Within optB88-vdW//rev-vdW-DF2, the reaction SiH2Cl2* → SiH2Cl* + Cl* on Ni-terminated δ-Ni2Si(100) (axes b < a < c) precovered with 5.7 Cl per nm² (1.05 nm² cell) (remark: the same calculation in rev-vdW-DF2 missed its lab check on clean surfaces' barriers; the barrier may be too high, as the path starts above the reactants' lowest state) is found to have a reverse activation barrier from the separately adsorbed products of 1.01 eV, an energy of the transition state relative to the gas-phase reactant of -0.44 eV and an energy of the transition state less that on the clean surface, both relative to the gas of 0.69 eV.

Within RPBE//rev-vdW-DF2, the reaction Si3H8* → SiH3SiH2* + SiH3* on Si-terminated MnP-type RhSi(011) (axes b < a < c) precovered with 4.4 PF3 per nm² (1.58 nm² cell) (remark: an adsorbed state may be short-lived; only an estimate, as no saddle converged) is found to have a reverse activation barrier from the separately adsorbed products of 0.51 eV.

CH3CH2I* dissociation to CH3CHI* + H* on PF3/Ir(111) with 2.9 PF3 species/nm² (1.03 nm² cell) was studied in rev-vdW-DF2 (remark: this method missed its lab check on clean surfaces' barriers; an adsorbed state may be short-lived; further bonds break past the saddle), where its reverse activation barrier from the separately adsorbed products equals 0.81 eV.

Si3H8* → SiH3SiHSiH3* + H* on Co/Si-terminated CoSi(100) with 1.9 Cp/nm² preadsorbed (1.56 nm² cell) was studied in optB88-vdW//rev-vdW-DF2 (remark: the same calculation in rev-vdW-DF2 missed its lab check on clean surfaces' barriers), where its reverse activation barrier from the separately adsorbed products equals 0.74 eV and its energy of the transition state relative to the gas-phase reactant equals -2.50 eV.

HCOOH* dissociating to COOH* + H* on Ru(0001) at 3.1 Me-amd/nm² (1.59 nm² cell, Me-amd: N,N'-dimethylacetamidinate) was studied in RPBE//rev-vdW-DF2, where its reverse activation barrier from the separately adsorbed products equals 1.17 eV.

SiH2Cl2* → SiHCl2* + H* on Si-terminated C54-TiSi2(111) with preadsorbed CH3CH(CH3)O at 4.4 nm⁻² (1.36 nm² cell) was studied in optB88-vdW//rev-vdW-DF2 (remark: the same calculation in rev-vdW-DF2 missed its lab check on clean surfaces' barriers; the surface itself rearranges; the layer rearranges into a higher form than its reference, and a lower one may exist; an adsorbed state may be short-lived; the layer has a lower arrangement that the search missed; counts from the reactant's rearranged layer; the top may be too high, as its layer is in a higher form than the reactant's; the search may have missed a lower arrangement of the layer; getting through the layer probably has a higher barrier), where its reverse activation barrier from the separately adsorbed products equals 0.81 eV.

Within rev-vdW-DF2, SiHI2* dissociation into SiI2* and H* on Si-terminated Mo3Si(110) with 4.4 preadsorbed Cl atoms per nm² (1.35 nm² cell) (remark: this method missed its lab check on clean surfaces' barriers) is found to have a reverse activation barrier from the separately adsorbed products of 0.19 eV.

the SiH3Cl* → SiH3* + Cl* step on PtSi(011) with Si termination, axes b < a < c, and 5.1 F per nm² preadsorbed (1.58 nm² cell) was studied in RPBE//rev-vdW-DF2 (remark: the surface itself rearranges; the layer rearranges into a higher form than its reference, and a lower one may exist), where its reverse activation barrier from the separately adsorbed products equals 1.43 eV.

the reaction CO2* → CO* + O* on Mo(321) precovered with 9.0 CO per nm² (1.11 nm² cell) was studied in RPBE//rev-vdW-DF2 (remark: the surface itself rearranges; the layer rearranges into a lower form than its reference; the layer rearranges into a higher form than its reference, and a lower one may exist; the layer has a lower arrangement that the search missed; the barrier may be far too high, as the path may not begin at the reactant's lowest pose; the search may have missed a lower arrangement of the layer), where its reverse activation barrier from the separately adsorbed products equals 0.55 eV.

the reaction SiH2Cl2* → SiH2Cl* + Cl* on Ru/Si-terminated CsCl-type RuSi(110) precovered with 16.5 Ru per nm² (0.97 nm² cell) was studied in optB88-vdW//rev-vdW-DF2 (remark: the same calculation in rev-vdW-DF2 missed its lab check on clean surfaces' barriers; the surface itself rearranges; the program warned about an electronic state; an adsorbed state may be short-lived; a lower path, on which other bonds change too, may exist; the path may rise further; only an estimate, as no saddle converged), where its reverse activation barrier from the separately adsorbed products equals 2.57 eV.

Within optB88-vdW//rev-vdW-DF2, Cl–H bond cleavage (HCl* → Cl* + H*) on the F-covered (12.1 atoms/nm²) Si termination of tetragonal WSi2(112) (1.24 nm² cell) (remark: the same calculation in rev-vdW-DF2 missed its lab check on clean surfaces' barriers; the surface itself rearranges; the layer rearranges into a higher form than its reference, and a lower one may exist; the layer has a lower arrangement that the search missed; the search may have missed a lower arrangement of the layer; may include a further rebuilding of the surface; the saddle is mainly another motion than the bond's breaking) is found to have a reverse activation barrier from the separately adsorbed products of 1.81 eV.

the surface reaction HI(a) → H(a) + I(a) over Si-terminated TaSi2(10-12) precovered by I at 6.5 per nm² (1.53 nm² cell) was studied in RPBE//rev-vdW-DF2 (remark: the surface itself rearranges; the barrier may be too high, as the path starts above the reactants' lowest state; the layer rearranges into a higher form than its reference, and a lower one may exist; the search may have missed a lower arrangement of the layer), where its reverse activation barrier from the separately adsorbed products equals 0.75 eV.

the reaction Si2H6* → 2 SiH3* on Ni/Si-terminated NiSi(111) precovered with 1.3 iPr-amd per nm² (1.54 nm² cell, iPr-amd: N,N'-diisopropylacetamidinate) was studied in optB88-vdW//rev-vdW-DF2 (remark: the same calculation in rev-vdW-DF2 missed its lab check on clean surfaces' barriers), where its reverse activation barrier from the separately adsorbed products equals 2.00 eV.

the reaction Ti(N(CH3)2)2Cl2* → Ti(N(CH3)2)2Cl* + Cl* on Al-terminated Al3Ti(110) precovered with 8.6 C per nm² (1.4 nm² cell) was studied in optB88-vdW//rev-vdW-DF2 (remark: the same calculation in rev-vdW-DF2 missed its lab check on clean surfaces' barriers; the surface itself rearranges; the layer rearranges into a higher form than its reference, and a lower one may exist; an adsorbed state may be short-lived; the layer rearranges into a lower form than its reference; the layer has a lower arrangement that the search missed; the barrier may be too high, as the path starts above the reactants' lowest state; counts from the reactant's rearranged layer; may include a further rebuilding of the surface; the barrier may be too low, as DFT didn't follow the whole path), where its reverse activation barrier from the separately adsorbed products equals 1.32 eV.